r2SCAN+rVV10 gives a surface O atom (bonded to H and Hf, and to W of the adsorbate; accepting an H bond from O, donating an H bond to O; 0.2 Å above the adsorbate-free surface's top heavy atom) beside reacted W(NtBu)2(NMe2)2 (turned into C12H31N4OW (with OH from the slab, on Hf and O)) on hydroxylated m-HfO$_2$($\bar{1}$11) with terminal and bridging OH coverages of 2.3 and 2.3 nm⁻² (coverage 0.57 per nm²) (remark: other products may be lower) a r(O-H) of 0.97 Å, a r(O-Hf) of 2.77 Å, an O–W bond length to the adsorbate of 2.09 Å, a H-to-acceptor distance in the hydrogen bond received from oxygen of 1.57 Å and a H···O distance of the donated hydrogen bond of 1.90 Å. r2SCAN+rVV10 predicts that a surface O atom (bonded to H and Ga, and to Zn of the adsorbate; level with the adsorbate-free surface's top heavy atom; one of 2 alike) beside the adsorbed product of the step O-ZnEt* + H2O → O-Zn(OH)* + C2H6 (earlier: ZnEt2 binds at O-H and loses Et as C2H6) on hydroxylated β-Ga2O3(010), with 5.8 terminal OH and 5.8 bridging OH per nm² (coverage 0.73 per nm²) (remark: the product may have lower forms) has a r(O-H) of 0.96 Å, a r(O-Ga) of 1.93 Å and an O–Zn bond length to the adsorbate of 2.01 Å.